DFT results

We ran r²SCAN on RhCu5Au6 (#71) and found that its ⟨q_Bader⟩(Rh) is 0.00 e, its ⟨q_Bader⟩(Cu) is 0.38 e and its ⟨q_Bader⟩(Au) is -0.31 e.
When ScCo4Sn6 (#121) is calculated with r²SCAN, the ⟨q_Bader⟩(Sc) is 1.54 e, the ⟨q_Bader⟩(Co) is -0.53 e and the ⟨q_Bader⟩(Sn) is 0.10 e.
When Zr2WMn3 (#166) is calculated with r²SCAN, the ⟨q_Bader⟩(Zr) is 1.33 e, the ⟨q_Bader⟩(W) is -1.04 e and the ⟨q_Bader⟩(Mn) is -0.54 e.
When Ca3PdPt8 (R-3m) is calculated with r²SCAN, the ⟨q_Bader⟩(Ca) is 1.45 e, the ⟨q_Bader⟩(Pd) is -0.35 e and the ⟨q_Bader⟩(Pt) is -0.50 e.
We ran r2SCAN+rVV10 on C6H8K2O8 (#14) and found that its ⟨q_Bader⟩(K) is 0.89 e, its ⟨q_Bader⟩(H) is 0.34 e, its ⟨q_Bader⟩(C) is 0.93 e and its ⟨q_Bader⟩(O) is -1.26 e.
We ran r2SCAN+U on CsFe2F6 (#12) and found that its ⟨q_Bader⟩(Cs) is 0.95 e, its ⟨q_Bader⟩(Fe) is 1.89 e and its ⟨q_Bader⟩(F) is -0.79 e.
We ran r²SCAN on YGaSn (#156) and found that its ⟨q_Bader⟩(Y) is 1.59 e, its ⟨q_Bader⟩(Ga) is -0.70 e and its ⟨q_Bader⟩(Sn) is -0.89 e.
We ran r²SCAN on Y5Sn2Si2 (#64) and found that its ⟨q_Bader⟩(Y) is 1.57 e, its ⟨q_Bader⟩(Sn) is -1.92 e and its ⟨q_Bader⟩(Si) is -2.01 e.
When BaCuScTe2S (#63) is calculated with r2SCAN+rVV10, the ⟨q_Bader⟩(Ba) is 1.40 e, the ⟨q_Bader⟩(Cu) is 0.32 e, the ⟨q_Bader⟩(Sc) is 1.75 e, the ⟨q_Bader⟩(Te) is -1.11 e and the ⟨q_Bader⟩(S) is -1.25 e.
We ran r2SCAN+rVV10 on C4H12CuN2O4 (#14) and found that its ⟨q_Bader⟩(N) is -1.20 e, its ⟨q_Bader⟩(H) is 0.25 e, its ⟨q_Bader⟩(Cu) is 1.13 e, its ⟨q_Bader⟩(C) is 0.81 e and its ⟨q_Bader⟩(O) is -1.26 e.
When BaCa3(CO3)4 (R32) is calculated with r²SCAN, the ⟨q_Bader⟩(Ba) is 1.68 e, the ⟨q_Bader⟩(Ca) is 1.67 e, the ⟨q_Bader⟩(C) is 2.37 e and the ⟨q_Bader⟩(O) is -1.35 e.
We ran r²SCAN on LaNi3GaB (#191) and found that its ⟨q_Bader⟩(La) is 1.36 e, its ⟨q_Bader⟩(Ni) is -0.32 e, its ⟨q_Bader⟩(Ga) is -0.05 e and its ⟨q_Bader⟩(B) is -0.36 e.